DFT results

TiCrO4 (Cmmm); DFT (PBE); magnetization M: 0.33 μ_B/atom
In₅GaN₆ (P3m1), neutral point defect v_N (site 2 of 6), 36 atoms per supercell, pure elements as reference; MACE-MPA-0 (machine-learned potential); E_f: 1.14 eV
TiO₂ (Pnma), (010) surface plane, film thickness 5.7 Å; DFT (PBE); E_vac − E_VBM: 7.81 eV; vs expt.: TiO2 (phase not stated): ionisation energy = 7.3 eV
LiFeP (P4/nmm), (100) surface plane, film thickness 9.1 Å; DFT (PBEsol) (remark: doubtful); calculated E_gap: 0.00 eV